Calculated properties

We ran HSE06 hybrid DFT on the (110) surface of Ag2AlBSe4 (I-4) (ending in Se over AgAl, from the bulk band edges) and found that its electron affinity is 3.7 eV.
When the (20-1) surface of Mg2C3 (C2/m) (top layer C, then Mg, C and Mg, from the bulk band edges) is calculated with r2SCAN meta-GGA, the electron affinity is 2.2 eV.